When the etch step (*O)2SiF2 + COF2(g) → (*O)SiF3 + *OCOF (COF2 breaking the Si-O back bond; once the site has reacted with 1 HF) on amorphous SiO2 with 4.1 OH per nm² (at the Si that starts bonded to F at 1.57, F at 1.58, O at 1.59 and O at 1.61 Å, whose 1.61 Å bond breaks, 1.45 nm² cell) is calculated with r²SCAN+rVV10 (remark: one patch of a glass that a learned potential made; one site of one small amorphous model; the surface is metastable, as it has a lower form; charges from the smooth valence density), the q_Bader(reacting Si) at the TS is 3.28 e, the q_Bader(reacting O) at the TS is -1.41 e, the q_Bader(reacting C) at the TS is 2.26 e and the q_Bader(reacting F) at the TS is -0.66 e.